Calculated properties

At the TASK level, a Si dangling bond (backed by two Ge and one Si) near the interface of HfO2/SiO2 on Si0.75Ge0.25(001) strained to Si (0.6 Å into the Si0.75Ge0.25 from interface 4, the lower (001) face of Si0.75Ge0.25 against SiO2) (remark: one site in one model; the same calculation in HSE06 failed its lab check on Si and SiC) shows an Et − Ev (0/-1), Si0.75Ge0.25 of 0.43 eV.
According to r2SCAN, a Si vacancy near the SiO2/Si0.75Ge0.25(001) interface (Si0.75Ge0.25 strained to Si) (d = 2.0 Å from interface 2 into Si0.75Ge0.25, NN: 4 Si) (remark: one site in one model; one charge is only metastable; a nearby site is lower; a lower state of another sort isn't counted; includes a wider rearrangement of the stack; the carrier is trapped on other atoms nearby; not converged with the cell's size; the same calculation in HSE06 missed its lab check) has an Et − Ev (+2/+1), Si0.75Ge0.25 of -0.16 eV.